WMoS2Te2 (space group P-3m1) | optB88-vdW | calculated HOMO-LUMO gap 0.000 eV
trigonal SbTe (space group P-3m1), gallium dopant on an antimony site (site 2 of 3), Ga doping level: 5.56% | r2SCAN meta-GGA | calculated HOMO-LUMO gap 0.000 eV
sodalite-type tetracalcium trialuminate, rhodium dopant on an aluminum site, 1 in every 12 substituted | HISS | calculated HOMO-LUMO gap 3.629 eV | net spin magnetisation per cell 2 μB | maximum spin magnetic moment on a single atom 1.276 μB
zinc-blende BeS (space group F-43m), Ir substituting for Be, 1 in 27 | mBJ | calculated HOMO-LUMO gap 1.024 eV